Calculated properties

Q: What does RPBE on r2SCAN geometries give for Au_Ti substitutional defect in amorphous Ti<sub>35</sub>Al<sub>15</sub>N<sub>50</sub> (average over sites) (remark: not checked against measurements; a learned potential made the glass; some hops differ from the host atom's; only 1 site gave a value; sites were chosen for an easy hop of the host's atom)?
A: The energy gained on bringing a Ti vacancy from far away to a neighbouring site is -0.19 eV and the vacancy-hop activation energy relative to Ti self-diffusion (migration barrier difference minus binding energy) is 0.05 eV.

Q: What does DFT-r2SCAN give for Ga_Ti substitutional defect in amorphous TiN (average over sites) (remark: not checked against measurements; a learned potential made the glass; sites were chosen for an easy hop of the host's atom)?
A: The energy gained on bringing a Ti vacancy from far away to a neighbouring site is 0.18 eV, the activation barrier for a jump into an adjacent vacant Ti site is 0.34 eV and the vacancy-hop activation energy relative to Ti self-diffusion (migration barrier difference minus binding energy) is -1.17 eV.

Q: What does RPBE on r2SCAN geometries give for Re_Ti substitutional defect in amorphous Ti<sub>42</sub>Si<sub>8</sub>N<sub>50</sub> (average over sites) (remark: not checked against measurements; a learned potential made the glass; sites were chosen for an easy hop of the host's atom)?
A: The energy gained on bringing a Ti vacancy from far away to a neighbouring site is 0.38 eV.

Task: estimate the DFT-r2SCAN result for Zr_Ti substitutional defect in amorphous Ti<sub>38</sub>B<sub>25</sub>N<sub>37</sub> (average over sites) (remark: not checked against measurements; a learned potential made the glass; sites were chosen for an easy hop of the host's atom).
Answer: energy gained on bringing a Ti vacancy from far away to a neighbouring site 0.36 eV, activation barrier for a jump into an adjacent vacant Ti site 0.90 eV and vacancy-hop activation energy relative to Ti self-diffusion (migration barrier difference minus binding energy) -0.66 eV